the gas-phase reaction Hf(CH3O)3Cp + cyclo[CH2SiH2CH2SiH2] → Hf(CH2SiH2CH2SiH2(cyclo[CHCHCHCHCH]))(CH3O)3 (second reactant: a molecular model of a carbosilane ring of two Si; surface modeled: a low-k organosilicate) was studied in ωB97M-V//ωB97X-D3(BJ) (remark: not checked against measurements), where its Δ_rH(298 K) equals 33.2 kJ mol⁻¹, its reaction Gibbs energy Δ_rG at 100 °C and 1 bar equals 98.9 kJ mol⁻¹, its reaction Gibbs energy Δ_rG at 200 °C and 1 bar equals 117.2 kJ mol⁻¹, its reaction Gibbs energy Δ_rG at 300 °C and 1 bar equals 135.6 kJ mol⁻¹ and its reaction Gibbs energy Δ_rG at 400 °C and 1 bar equals 153.8 kJ mol⁻¹.
Within RPBE on rescaled r2SCAN geometries, a free-standing 0.92 nm thick (111) film of AlTi in P4/mmm (indices of the four-atom cell, 4 atomic layers) (remark: functionals differ widely on its moments) is found to have a maximum atomic magnetic moment of 0.97 μB, a min. on-site moment μ_min (negative if antiparallel to μ_max) of -0.01 μB and a net magnetic moment per 8-atom cell (sum of atomic moments) of 2.36 μB.
Within TASK, an O-vacancy defect near the SiO2/Si(001) interface, structure 2 (0.2 Å into the amorphous SiO2 from interface 1, at a site bonded to 2 Si) (remark: one site in one model; not converged with the cell's size; the same calculation in HSE06 missed its lab check) is found to have an effective U for charge state +1 of -1.79 eV.
non-polar orthorhombic (Pbcn) HfO2 with Gd on 12.5% of the cation sites, Ti on 6.25% of the cation sites and compensating vacancies on 3.12% of the O sites (stress-free, one quasi-random Hf26Gd4Ti2O62 cell) was studied in r2SCAN+rVV10, where its effective coordination number around O equals 2.8 and its mean interatomic distance from O to its bonded neighbors equals 2.074 Å.
A substitutional Sb impurity at the N site (Sb_N) in wurtzite GaN (net spin 1 μB at charge +3 and 2 μB at charge +2) was studied in HISS (remark: the spin is unsure; this method missed its lab check), where its (3+/2+) defect level above the top of the valence band equals 0.53 eV and its (3+/2+) defect level below the bottom of the conduction band equals 3.53 eV.
Within rev-vdW-DF2, an 8-layer WS2 nanosheet with atomic planes ordered AbA BcB CaC AbA BcB CaC AbA BcB from bottom to top (sites lettered from the bottom, anions in capitals) (remark: not checked against measurements) is found to have a lattice parameter fixed to that of the isolated monolayer of 3.170 Å, an interlayer E_bind (per interface) of 22.61 meV Å⁻², an electrostatic potential difference (vacuum above minus vacuum below) of -428.0 mV and a perpendicular 2D polarization P_⊥ (positive from bottom to top) of -3.790 pC/m.
The reaction SiH2Cl* → SiH2* + Cl* (decomposition of an adsorbed fragment; the group's Cl moves to a surface Si atom that is three or more bonds from its site, and its Si atom bonds to a surface Si atom that is bonded to its site) at two neighbouring rebonded atoms at a step's foot (Si-SiH2Cl and Si-Cl) on 2×1-reconstructed Si(001) with rebonded SB steps and no spectator adsorbates (4.73 nm² cell) was studied in r2SCAN+rVV10 (remark: a bare dimer is flat rather than buckled in some state; the steps were kept buckled, though a level form with spins is lower in some methods), where its zero-point vibrational contribution to the energy of reaction equals 0.00 eV.
Within harmonic transition-state theory on optB88-vdW//rev-vdW-DF2, the reaction Co(acac)* + H* → Co* + Hacac* on Al/Co-terminated CoAl(110) (Hacac: acetylacetone (enol), acac: acetylacetonate) (remark: the same calculation in rev-vdW-DF2 missed its lab check on barriers; the program warned about an electronic state; only an estimate, as no saddle converged) is found to have a log10 of the forward rate constant in site⁻¹ s⁻¹ at 200 °C and unit coverages of -11.2, a log10 of the forward rate constant in site⁻¹ s⁻¹ at 300 °C and unit coverages of -6.7, a log10 of the forward rate constant in site⁻¹ s⁻¹ at 400 °C and unit coverages of -3.5 and a common logarithm of the rate constant of the back reaction in s⁻¹ per site, at 300 °C and unit coverages of 4.5.